DFT results

| Compound | Symmetry | System | Theory | Relative change in volume ΔV/V0 [%] |
|---|---|---|---|---|
| MoS4V | P-6m2 | pressure: 2 GPa | rev-vdW-DF2 | -3.799 |
| Ca2TiSnO6 | P4/mmm | at 12 GPa | DFT-r2SCAN | -5.636 |